Computed values

Within PET-MAD-S 1.6 (machine-learned potential), B2SbAs [P3m1, no. 156] is found to have an energy relative to the Cm ordering with 44% unlike pairs of 7.509 meV/atom.

Zn2GeSiAs4 [P1, no. 1] was studied in DFT-PBEsol, where its formation energy equals -0.10 eV/atom.

Within rMS-RPBEl, ordered TiSi1.25Ge0.75 [Cm, no. 8] (remark: doubtful: it includes the strain energy of another functional's geometry) is found to have a formation energy of -0.48 eV/atom.

ZnNi3S4 [P-43m, no. 215] was studied in WC, where its average volume per atom equals 15.7 Å^3/atom.

Sr2YO3 [P-3m1, no. 164] (ordered, space group P3m1, 33% unlike pairs) was studied in RPA@r2SCAN, where its energy relative to the P-3m1 ordering with 33% unlike pairs equals 0.031 meV/atom.

Na2Bi2O2SSe [P4mm, no. 99] was studied in SevenNet-l3i5+D3(BJ) (machine-learned potential), where its G_Hill equals 26.74 GPa, its E_VRH equals 71.64 GPa, its elastic constant C11 equals 122.7 GPa, its elastic constant C12 equals 63.42 GPa, its elastic constant C13 equals 49.07 GPa and its elastic constant C33 equals 106.1 GPa.

Within DFT-HSE06, LiTaRuSi [F-43m, no. 216] is found to have an average volume per atom of 13.4 Å^3/atom.

Within PET-OMat-S (machine-learned potential), Fe3Pd3Mn2 [Pmmm, no. 47] ((001) biaxial strain, ε = -1.6%) (remark: not the ground state) is found to have an average volume per atom of 13.8 Å^3/atom.